a-In-Ga-O (cation ratio In:Ga = 2:1), In atom (with a share of the trapped electrons; neighbours O at 2.15, 2.26 and 2.31 Å; nearest metal Ga at 2.86 Å; 1.5 Å from the defect) at an O vacancy (charge 0; the missing O was bonded to 1 In and 2 Ga; nearest metals In at 1.5 Å, Ga at 1.9 Å, In at 3.2 Å, Ga at 3.2 Å and Ga at 3.4 Å) / r2SCAN ΔSCF (remark: not checked against measurements; a learned potential made the glass; includes a lasting rearrangement of the glass) / core-level In 3d binding-energy shift (relative to its element's mean in the defect-free film) -0.17 eV